Computed values

Compound  System  Theory  Remark  Result
Pca2₁ ZrO2 with Y on 6.25% and Ta on 6.25% of the cation sites  film orientation (001), biaxial strain -2%, one Zr28Y2Ta2O64 SQS, switching path: uniform, polar ↔ spacer layer swap  r²SCAN  not checked against measurements  switching barrier 39.1 meV per formula unit; energy of the reversed state relative to the start, with the dopants left in place -2.0 meV per formula unit; spontaneous polarization (half the charge switched along c) 58.3 μC/cm²
wurtzite Ga0.75Sc0.25N containing 8.33 at.% gadolinium relative to total cations  no applied stress, one quasirandom Ga32Sc12Gd4N48 supercell, lowest-energy route found for polarity inversion of 48 f.u., path unconstrained  PBEsol  not checked against measurements  switching barrier 72.6 meV per formula unit
wurtzite AlN with Zn on 16.7% of the cation sites and V on 8.33% of the cation sites  stress-free, one quasi-random Al36Zn8V4N48 cell, uniform polarization reversal through the layered hexagonal structure  PBEsol  not checked against measurements; a structure has almost no gap, so the k-mesh may be too coarse  switching barrier 189.9 meV per formula unit; energy of the reversed state relative to the start, with the dopants left in place 3.8 meV per formula unit
polar orthorhombic ZrO2 (space group Pca2₁)  (111) layer, +1% biaxial strain, lowest polarization-inversion path found with no constraint on the path, 32 formula units  r2SCAN+rVV10  not checked against measurements; the saddle is unconfirmed; may be too low  switching barrier 30.4 meV per formula unit
polar orthorhombic (Pca21) ZrO2 with Ga on 12.5% of the cation sites and compensating vacancies on 3.12% of the O sites  σ = 0, Zr28Ga4O62 SQS (one configuration), homogeneous P reversal through Pbcm, O anions traversing the metal planes  PBEsol  not checked against measurements; the polar phase is strongly distorted; includes an atom's hop to another site  switching barrier 136.6 meV per formula unit; energy of the reversed state relative to the start, with the dopants left in place 20.4 meV per formula unit; spontaneous polarization (half the charge switched along c) 77.2 μC/cm²
polar orthorhombic (Pca21) Hf0.5Zr0.5O2 with Gd on 12.5% of the cation sites and Nb on 12.5% of the cation sites  stress-free, one quasi-random Hf12Zr12Gd4Nb4O64 cell, uniform polarization reversal with the polar and spacer layers swapping roles  r²SCAN  not checked against measurements  switching barrier 24.7 meV per formula unit; energy of the reversed state relative to the start, with the dopants left in place -10.2 meV per formula unit; spontaneous polarization (half the charge switched along c) 48.9 μC/cm²
polar orthorhombic (Pca21) ZrO2 with Sn on 6.25% of the cation sites and uncompensated vacancies on 3.12% of the O sites  stress-free, one quasi-random Zr30Sn2O62 cell, uniform polarization reversal with oxygen crossing the cation planes, through Pbcm  r²SCAN  not checked against measurements  switching barrier 126.0 meV per formula unit; energy of the reversed state relative to the start, with the dopants left in place 0.0 meV per formula unit; spontaneous polarization (half the charge switched along c) 67.5 μC/cm²
polar orthorhombic (Pca21) Hf0.5Zr0.5O2 with Sc on 6.25% of the cation sites and compensating vacancies on 1.56% of the O sites  (001) epitaxial film, biaxial strain of +2%, alloy modelled by one Hf15Zr15Sc2O63 SQS, spatially uniform switching by oxygen transit through the metal planes, via Pbcm  HSE06 on r2SCAN+rVV10 geometries  not checked against measurements  switching barrier 188.4 meV per formula unit